Simulation summary

Compound	Space group	Theory	Remark	Mean Fermi velocity [10⁵ m/s]
Zn2BiBr	R3m	PBEsol+D3(BJ)	doubtful	3.624